| compound | space group | case | theory | remark | result |
|---|---|---|---|---|---|
| amorphous In-Ga-Zn-O (In:Ga:Zn = 5:1:6) | - | Zn atom (neighbours O at 1.98, 1.99, 2.15 and 2.16 Å; H at 1.74 Å; nearest metal Zn at 2.60 Å; 1.74 Å from the defect) at interstitial H (charge -1; as H on metal; nearest metals Zn at 1.7 Å, Zn at 1.7 Å, Zn at 1.8 Å, In at 2.9 Å and Zn at 3.3 Å) | LAK ΔSCF on r2SCAN geometries | not checked against measurements; a learned potential made the glass; usually not the lowest form at this charge; includes a lasting rearrangement of the glass; without the cell's charged background, about 0.2 eV higher per unit of positive charge | core-level Zn 2p binding-energy shift (relative to its element's mean in the defect-free film) 0.21 eV |
| wurtzite GaN with 8.33% La on the cation sublattice | - | (0001) film at +1% biaxial strain, one quasi-random Ga44La4N48 cell, lowest unconstrained path found for polarization reversal in 48 formula units | HSE06 on r2SCAN+rVV10 geometries | not checked against measurements | switching barrier 79.9 meV per formula unit |
| bare MgO(100) | - | reaction Mg* + BF3(g) → [1 B in Mg's place, with 1 F adsorbed]* + MgF2(g) at a top Mg atom (originally bonded to 5 O), 1.41 nm² cell | r2SCAN+rVV10 | not checked against measurements | reaction energy of the conversion 3.16 eV |
| anatase titanium dioxide | I4<sub>1</sub>/amd | K interstitial, with the pure elements as reservoirs | r2SCAN with HSE06 band edges | a lower state may be missing; not checked against measurements | formation energy with Fermi level in mid gap 1.25 eV; most stable charge with Fermi level in mid gap 1 e |